Within PBE0-D3(BJ)/SMD//B3LYP-D4, the aqueous cleavage of the Ge-Ge bond of Ge(OH)F2-GeH3 (a cluster model of germanium) by HF2⁻ (3 further explicit waters, etchant at 1 mol/L, associative path) (remark: this method missed its lab check; B3LYP-D4 and ωB97M-V disagree, so the saddle may be misplaced; ωB97M-V's barriers for Ge and SiGe are far above those from measured etch rates) is found to have a ΔG‡(25 °C, largest rise from reactants or any earlier minimum) of 140.1 kJ/mol and a log10(k_Eyring/s⁻¹) per bond at 25 °C with 1 mol/L etchant of -11.8.

Within r²SCAN+rVV10, ZrCp(NMe2)3 adsorbed on hydroxylated β-Ga2O3(010), with 5.8 terminal OH and 5.8 bridging OH per nm² (coverage 0.73 per nm², intact) (remark: not checked against measurements) is found to have an adsorption energy (negative if bound) of -1.28 eV.

atomic Al adsorbed on Al-terminated D023-ZrAl3(110) was studied in rev-vdW-DF2 (remark: this method missed its lab check), where its E_f vs. bulk Al equals 0.01 eV.

Within B2GP-PLYP-D3(BJ)//ωB97X-D3(BJ), gaseous NbPhF4 (name: tetrafluoro(phenyl)niobium) (remark: not checked against measurements) is found to have an ionisation energy (vertical) of 9.76 eV, an adiabatic ionization energy of 9.34 eV, an EA_v of 1.21 eV, an EA_adiab of 1.81 eV and a vertical detachment energy (VDE) of the anion of 2.27 eV.

Within RPBE, S diffusion along the Σ7 (21-30)[0001] symmetric tilt grain boundary in hcp Ru (remark: the same calculation in r2SCAN missed its lab check) is found to have an activation energy for diffusion along [0001] (including any defect formation energy) of 1.13 eV.

diffusion of the pair of substitutional Cu and a vacancy on Si sites along the (211) twin boundary in C11b MoSi2 was studied in RPBE (remark: not checked against measurements), where its Em along [1-20] equals 1.41 eV, its Em along [21-5] equals 1.60 eV and its migration barrier along the easiest direction, referenced to bulk equals 0.92 eV.

Within rev-vdW-DF2, H transfer to the surface, AlH₂(N(CH₃)₃)* → AlH(N(CH₃)₃)* + H*, on Al-terminated Ni₂Al₃(10-11) is found to have an Al-H bond length in the transition state (breaking bond) of 2.82 Å, a TS imaginary mode frequency with a frozen slab (absolute value) of 424 1/cm, a total net Bader charge of the adsorbed species in the TS geometry of -0.94 e and a ZPE difference between transition state and initial state of -0.07 eV.

tetragonal Hf₀.₅Zr₀.₅O₂ (P42/nmc) (clamped to the polar phase's (011) plane at -2% biaxial strain, in its own lowest orientation, one quasi-random Hf16Zr16O64 cell) was studied in r2SCAN meta-GGA (remark: the same calculation in r2SCAN+rVV10 missed its lab check; the tetragonal cell has distorted in this method), where its ΔE relative to the polar Pca2_1 film equals 18.4 meV per formula unit.

Within HSE06 hybrid DFT, Ni on La's site in hexagonal La2O3 (space group P-3m1) (net spin 1 μB at charge -2 and 0 μB at charge -3) (remark: it has rearranged away from the named sites; a lower electronic state was found; such energies were too low in their lab check) is found to have a vertical absorption energy for exciting an electron from the defect at charge -3 to the conduction band of 1.99 eV.

Within HSE06 on r²SCAN geometries, an H on metal at an O vacancy holding one H (charge -1; with two electrons trapped on metals) in amorphous In-Ga oxide (In:Ga = 1:2) (remark: such values missed their lab check, which had only other elements; a learned potential made the glass; some sites may ionize in a larger cell; some sites aren't minima in HSE06; some sites include a lasting rearrangement of the glass; most sites are probably less stable than at charge +1) is found to have a site-averaged ²H quadrupolar coupling magnitude abs(C_Q) over 3 sites bonded to 2 In of 0.057 MHz and an average absolute quadrupolar coupling constant C_Q of H-2, 7 sites bonded to 1 In and 1 Ga of 0.070 MHz.

Within DD-r²SCAN, the B_Si-Si_N complex in β-Si₃N₄ (on the N site with 3 Si neighbours at a mean 1.73 Å, net spin 1 μB at charge +1 and 0 μB at charge 0) (remark: the same atoms are lower as another defect; such values missed their lab check) is found to have an E_rel (q = +1, from the q = 0 geometry) of 1.02 eV, a dimensionless Huang–Rhys coupling constant S for the defect relaxing in charge state +1 from its charge 0 geometry of 13, an effective phonon energy ħΩ in charge state +1, along the +1/0 configuration coordinate of 71 meV, an E_rel (q = 0, from the q = +1 geometry) of 1.17 eV, a dimensionless Huang–Rhys coupling constant S for the defect relaxing in charge state 0 from its charge +1 geometry of 13 and an effective phonon energy ħΩ in charge state 0, along the +1/0 configuration coordinate of 88 meV.

Within r²SCAN+rVV10 on rev-vdW-DF2 geometries, an ordered monolayer of the carboxylic acid C13H10O2 (R-COOH → RCOO* + ½ H2, R = biphenyl-4-yl) on (100) face of bare copper (4.51 molecules per nm², 2 per cell) (remark: this kind of calculation missed its lab check; such changes were mostly too negative) is found to have a WF shift vs. uncoated substrate of -1.51 eV.

the reaction CCC* → C2* + C* on Al/Cu-terminated θ-CuAl2(101) was studied in optB88-vdW//rev-vdW-DF2 (remark: the same calculation in rev-vdW-DF2 missed its lab check; the surface itself rearranges), where its Ea from the adsorbed reactant equals 1.48 eV.

Within HSE06-D3(BJ)//r²SCAN+rVV10 with a ωB97M-V cluster correction, the reaction CH3(g) + H* → CH4(g) (abstraction by a radical) at a surface Ge atom next to Ge on H-covered Si(001)-2×1 (2.36 nm² cell) (remark: r2SCAN+rVV10 missed its lab check on barriers) is found to have a reaction barrier with respect to the adsorbed initial state of 0.10 eV, a relative energy of the TS (separated reactants = 0) of -0.05 eV, an activation barrier for the reverse reaction, starting from the adsorbed products of 1.66 eV and a maximum rise in energy from any state to a later one on the full reaction and desorption profile of 0.13 eV.

Within HSE06 on r²SCAN geometries, a Zn atom (bonded to 4 O; 2.96 Å from the defect) at interstitial H (charge -1; as a hydroxyl; nearest metals Zn at 2.6 Å, Zn at 2.6 Å, In at 2.7 Å, In at 2.7 Å and Zn at 3.0 Å) in a-InZnO (In:Zn = 1:1) (remark: such values missed their lab check; a learned potential made the glass; it may ionize in a larger cell; metals trap two of the electrons, and in HSE06 such forms are almost never as stable as charge +1; includes a lasting rearrangement of the glass) is found to have a ⁶⁷Zn quadrupolar coupling constant C_Q of 8.7 MHz.

An O atom (bonded to 3 In; 3.69 Å from the defect) at an O vacancy holding one H (charge -1; as H on metal; the missing O was bonded to 4 In; nearest metals In at 1.9 Å, In at 2.0 Å, In at 2.3 Å, In at 2.9 Å and Zn at 3.7 Å) in a-InZnO (In:Zn = 5:1) was studied in r2SCAN meta-GGA (remark: not checked against measurements; a learned potential made the glass; it may ionize in a larger cell; metals trap two of the electrons, and in HSE06 such forms are almost never as stable as charge +1; without the cell's charged background, about 0.2 eV higher per unit of positive charge; with the core hole its sign may differ), where its O 1s binding energy shift without final-state effects, relative to the O average in the defect-free film equals -0.35 eV and its O 1s BE shift (initial state only, same atom, defective minus pristine) equals -0.39 eV.

Within ωB97M-V/C-PCM//B3LYP-D4, the Si-C bond of SiF₃-CH₂OH cleaved by water in aqueous solution (a cluster model of an as-made or plasma-treated low-k film) (3 further explicit waters, in pure water, associative path) (remark: this method missed its lab check; the change with temperature is unreliable) is found to have a base-10 logarithm of the per-bond Eyring rate (s⁻¹) in neat water at 80 °C of -9.3 and a base-10 logarithm of the per-bond Eyring rate (s⁻¹) in neat water at 160 °C of -6.8.

Within r²SCAN+rVV10, the reaction O-P(NMe2)2* + H2O → O-P(NMe2)(OH)* + HNMe2 (co-reactant's ligand exchange; following O-H* + P(NMe2)3 → O-P(NMe2)2* + HNMe2; the grafted P is bonded to one O of the surface) on α-cristobalite SiO2(101) with 4.9 single silanols per nm² (1.63 nm² cell) (remark: charges from the smooth valence density) is found to have an atoms-in-molecules (Bader) charge on the reacting phosphorus in the activated complex of 1.93 e, an atoms-in-molecules (Bader) charge on the reacting nitrogen in the activated complex of -1.16 e, an atoms-in-molecules (Bader) charge on the reacting oxygen in the activated complex of -1.27 e and an atoms-in-molecules (Bader) charge on the reacting hydrogen in the activated complex of 0.47 e.

Within rev-vdW-DF2, the BH₃ adsorbate on Ir(111) precovered with acetylacetonate (acac) at an areal density of 1.9 nm⁻² (1.61 nm² cell, acac: acetylacetonate) (remark: this method missed its lab check on clean surfaces) is found to have an adsorption energy E_ads (negative = bound) of -2.67 eV.

The etch step H2O2(g) → H2O (near the surface, with no covalent bond to it) + O (on the site's own Si and its neighbour Si), with the surface's Si-Si (the named bond) parted (the first reaction of H2O2 near the Si-Si chain bond of (*Si)(*SiH)Si(OH)2; once the site has reacted with 1 H2O) on Si(110) with a single hydrogen atom chemisorbed on each first-layer silicon atom (1.25 nm² cell) was studied in rev-vdW-DF2//r²SCAN+rVV10 (remark: not checked against measurements), where its adsorption energy E_ads before reaction (negative = exothermic) equals -0.57 eV and its ΔE_rxn from isolated reactants to product equals -5.17 eV.

Within DFT (PBEsol), polar orthorhombic (Pca21) ZrO2 with Al on 12.5% of the cation sites and compensating vacancies on 3.12% of the O sites, with the dopants filling adjacent cation planes in turn, normal to the polar phase's b axis (stress-free, Zr28Al4O62 cell, uniform polarization reversal with oxygen crossing the cation planes, through Pbcm) (remark: not checked against measurements; the polar phase is strongly distorted; includes an atom's hop to another site) is found to have an activation barrier for ferroelectric switching of 156.0 meV per formula unit, a relative energy of the reversed state (initial state = 0, dopants not redistributed) of 13.7 meV per formula unit and a Ps = ΔP/2 along the c axis of 78.6 μC/cm2.

a single Ta adatom on bare wurtzite ZnO(10-10) (including any reaction with the surface) was studied in HSE06+D3(BJ)//r²SCAN+rVV10 (remark: the same calculation in r2SCAN+rVV10 missed its lab check; may include a change of the surface itself; it reacts with the surface, and a lower structure may well be missing; the program warned about an electronic state), where its binding energy relative to the free atom (positive = bound) equals 8.16 eV.

The Co_Zr defect in Pb₂ZrTiO₆ (lead zirconium titanium oxide) (space group R3m, no. 160) was studied in HSE06 hybrid DFT (remark: this charge state isn't settled), where its closest cobalt–oxygen distance, charge state -3 equals 2.14 Å and its Co dopant offset from the lattice site at q = -3 equals 0.20 Å.

Within RPBE//rev-vdW-DF2, the reaction Co(acac)2* → Co(CH3C(O)CHC(CH2)O)(acac)* + H* on Co/Si-terminated CoSi(100) precovered with 5.1 CH3 per nm² (1.56 nm² cell, acac: acetylacetonate) (remark: it binds differently on the clean surface) is found to have a transition-state energy relative to that on the clean surface, both referenced to the gas phase of 2.73 eV.